DFT results

Formula; Case; Method; Remark; Silicon–oxygen bond length [angstrom]; Si-C bond length (min) [angstrom]; Longest Si-C bond distance [angstrom]; Bond length between surface Si and adsorbate Cl [angstrom]
α-cristobalite SiO2(101) with OSiMe3 and OH coverages of 2.4 and 2.4 nm⁻²; "surface Si atom (bonded to O and 2 C, and to Cl of the adsorbate; 1.3 Å below the adsorbate-free surface's top heavy atom) beside reacted Cl2 (split into CH3Cl (with CH3 from the slab, with no bond to the surface) and Cl (on Si)), adsorbate coverage of 0.61 per nm²"; r²SCAN+rVV10; "one of several forms of this termination; other products may be lower"; 1.64; 1.84; 1.85; 2.07